Simulation summary

orthorhombic La$_{2}$CdSi [Pmmm] was studied in hybrid DFT (HSE06) (remark: doubtful), where its average Fermi velocity equals 3.697 10⁵ m/s.

orthorhombic AgAl$_{3}$ [Pmmm] was studied in hybrid DFT (HSE06) (remark: doubtful), where its average Fermi velocity equals 13.65 10⁵ m/s.

PtAg3 [Pm-3m] (+3% uniaxial strain along [111]) was studied in DFT (LDA) (remark: doubtful), where its average Fermi velocity equals 8.838 10⁵ m/s.

Within hybrid DFT (HSE06), tetragonal Nb$_{3}$In [P4/mmm] (remark: doubtful) is found to have an average Fermi velocity of 3.688 10⁵ m/s.

tetragonal SrZrPd$_{2}$ [P4/mmm] was studied in hybrid DFT (HSE06) (remark: doubtful), where its average Fermi velocity equals 4.629 10⁵ m/s.

Within rMS-RPBEl, cubic TiRuNiAl [F$\bar{4}$3m] is found to have an average Fermi velocity of 3.338 10⁵ m/s.

tetragonal PtRh [P4/mmm] was studied in OFR2 (remark: doubtful), where its average Fermi velocity equals 3.920 10⁵ m/s.

cubic YAu$_{2}$Al [Fm$\bar{3}$m] was studied in r2SCAN+rVV10 (remark: doubtful), where its average Fermi velocity equals 8.288 10⁵ m/s.

Within revTPSS, L10 AuCu [P4/mmm] (remark: doubtful) is found to have an average Fermi velocity of 9.688 10⁵ m/s.

Within MS2, tetragonal ordered Mg$_{0.5}$Zn$_{0.5}$Pt [P4/mmm] (remark: doubtful) is found to have an average Fermi velocity of 8.279 10⁵ m/s.

tetragonal AuPd [I4$_{1}$/amd] (keeping the PtPd lattice) was studied in hybrid DFT (HSE06) (remark: doubtful), where its average Fermi velocity equals 7.606 10⁵ m/s.

InAuAs2 [P2/m] was studied in HSE03 (remark: doubtful), where its average Fermi velocity equals 6.883 10⁵ m/s.

Within AM05, tetragonal Mg$_{2}$In [I4/mmm] is found to have an average Fermi velocity of 11.42 10⁵ m/s.

Within rSCAN, cubic Mg$_{3}$Al [Pm$\bar{3}$m] (remark: doubtful) is found to have an average Fermi velocity of 10.31 10⁵ m/s.

tetragonal WAg$_{2}$Cu [P4/mmm] was studied in SG4 (remark: doubtful), where its average Fermi velocity equals 4.406 10⁵ m/s.

Within DFT (LDA), tetragonal LaZrCo$_{2}$ [P4/mmm] (remark: doubtful) is found to have an average Fermi velocity of 2.694 10⁵ m/s.